With PET-OMat-S (machine-learned potential), we obtain for the V_Ag^0 defect (site 3 of 6) in Ag10SbPS8 (No. 8) (vs. pure elements, 40 atoms/cell) a formation energy of 0.07 eV.
With PET-OMat-S (machine-learned potential), we obtain for a neutral Ga interstitial in Ga4TeSe2S (P3m1) (32-atom cell, from the pure elements) (remark: doubtful: it includes the strain energy of another functional's geometry) a formation energy of 1.23 eV.
With AM05, we obtain for the Al_In^0 defect (site 2 of 2) in In2GaAlP4 (No. 160) (vs. pure elements, 32 atoms/cell) (remark: doubtful: it includes the strain energy of another functional's geometry) a formation energy of -0.77 eV.
With r²SCAN, we obtain for the Ca_i^0 defect in cubic Ca2Ge (supercell size: 48 atoms, chemical potential limit: Ge-rich) a formation energy of 1.98 eV.
With PET-OMat-S (machine-learned potential), we obtain for the C_i^0 defect in Ag (vs. pure elements, 27 atoms/cell) a formation energy of 3.80 eV.
With SevenNet-l3i5 (machine-learned potential), we obtain for the V_Ga^0 defect (site 1 of 2) in ScGaN2 (No. 74) (vs. pure elements, 32 atoms/cell) a formation energy of 3.92 eV.
Calculations on the V_P^0 defect (site 2 of 4) in Al7P4As3 (No. 160) (vs. pure elements, 42 atoms/cell) with PBE+D3(BJ) (remark: doubtful: it includes the strain energy of another functional's geometry) yield a formation energy of 4.33 eV.
Calculations on the V_Ga^0 defect (site 2 of 2) in In2GaN3 (No. 156) (vs. pure elements, 36 atoms/cell) with SevenNet-0+D3(BJ) (machine-learned potential) yield a formation energy of 6.73 eV.
With AM05, we obtain for the N_i^0 defect in Zr3CN2 (No. 164) (vs. pure elements, 36 atoms/cell) (remark: doubtful: it includes the strain energy of another functional's geometry) a formation energy of 2.37 eV.
With GGA-PBE, we obtain for a neutral Mo vacancy in WMoSi4 (C2/m) (36-atom cell, from the pure elements) (remark: doubtful: it includes the strain energy of another functional's geometry) a formation energy of 3.64 eV.
With SevenNet-l3i5 (machine-learned potential), we obtain for the V_O^0 defect (next to 2 Hf) in Pb2HfTiO6 (No. 99) (vs. pure elements, 30 atoms/cell) a formation energy of 5.44 eV.
Calculations on the V_Si^0 defect (site 5 of 6) in GeC3Si6 (No. 8) (vs. pure elements, 30 atoms/cell) with PBE+D3 (remark: doubtful: it includes the strain energy of another functional's geometry) yield a formation energy of 1.25 eV.
With r²SCAN+D3(BJ), we obtain for the Al_Se^0 defect in Al2SeS (No. 187) (vs. pure elements, 32 atoms/cell) (remark: doubtful: it includes the strain energy of another functional's geometry) a formation energy of 4.72 eV.
With GGA-PBE, we obtain for the V_Se^0 defect (next to 3 Bi and 3 In) in a sheet of BiInSe3 (vs. pure elements, 35 atoms/cell) (remark: doubtful: it includes the strain energy of another functional's geometry) a formation energy of 1.79 eV.
Calculations on a neutral Nb vacancy (site 1 of 2) in NbSiC2 (P3m1) (32-atom cell, from the pure elements) with DFT-LDA yield a formation energy of 4.24 eV.
With GGA-PBEsol, we obtain for a neutral Ag-on-Au antisite in AgAuF4 (I4/mcm) (24-atom cell, from the pure elements) a formation energy of -0.21 eV.